{"compound": "WV2C3", "space_group": "Cm", "method": "r2SCAN+SOC", "formation energy [eV per atom]": -0.19}
{"compound": "Ba1 Ca1 Sr2 Zn1", "space_group": "P4/mmm", "method": "PBEsol", "density of states within about 0.2 eV of the Fermi level [states/eV per atom]": 1.290, "shear modulus (Hill average) [GPa]": 8.06, "Young's modulus (Hill average) [GPa]": 20.83, "elastic constant C11 [GPa]": 28.88, "elastic constant C12 [GPa]": 10.50, "elastic constant C13 [GPa]": 10.15}